DFT results

Within HSE06, Au7InGa3Rh3O14 in R3 is found to have a calculated band-gap energy of 1.67 eV.
In experiments on InSe (phase not stated), the band gap is 1.25 eV. Within HSE06, indium(II) selenide (InSe) in Pbca is found to have a calculated band-gap energy of 1.75 eV.
Within B3LYP, titanium tin oxide (Ti₉Sn₄O₂₆) in I4₁/amd is found to have a calculated band-gap energy of 3.85 eV.
AlGaCdSiAs₄ in P222₁ was studied in r²SCANh, where its calculated band-gap energy equals 1.23 eV.